We ran r2SCAN+rVV10 on GePdPtSi (space group P21/m) and found that its density of states within about 0.4 eV of the Fermi energy is 0.254 states/eV per atom.

We ran PBE on C5GeSi6 (space group P1) and found that its density of states within about 0.4 eV of the Fermi energy is 0.085 states/eV per atom.

We ran PBEsol on a neutral vacancy on the Si sublattice (site 5 of 9) in C4GeSi9 (space group Cm) (42-atom host supercell) and found that its density of states within about 0.4 eV of the Fermi energy is 0.139 states/eV per atom.

When vanadium hafnium silicide (V2HfSi) (space group Fm-3m) is calculated with PBEsol (remark: doubtful: the average over energy may be far from the value at the Fermi level itself, and can even change the other way), the density of states within about 0.4 eV of the Fermi energy is 1.140 states/eV per atom.

When CHf6N5 (space group C2/m) is calculated with LDA, the density of states within about 0.4 eV of the Fermi energy is 0.265 states/eV per atom.

We ran r2SCAN on a neutral V vacancy in V (space group Im-3m) (32-atom cell) and found that its density of states within about 0.4 eV of the Fermi energy is 1.411 states/eV per atom.

We ran PBEsol on tantalum niobium molybdenum phosphide (TaNbMoP3) (space group Amm2) and found that its density of states within about 0.4 eV of the Fermi energy is 0.349 states/eV per atom.

When a neutral vacancy on the Si sublattice (next to 3 Co and 6 Ti) in titanium cobalt silicide (TiCoSi) (space group P31m) (27-atom host supercell) is calculated with SCAN, the density of states within about 0.4 eV of the Fermi energy is 0.590 states/eV per atom.